{"formula": "La₂GeWO₈", "sg": "I4̄, No. 82", "xc": "r²SCAN", "remark": "without LO-TO splitting", "top zone-centre optical mode [1/cm]": 932}
{"formula": "TiGa₄O₈", "sg": "C2/m, No. 12", "case": "for T = 600 K", "xc": "r²SCAN", "median speed of the phonons responsible for heat conduction along the hardest heat-flow direction [km s⁻¹]": 2.2, "median τph (heat carriers, lowest-κ direction) [ps]": 3.4}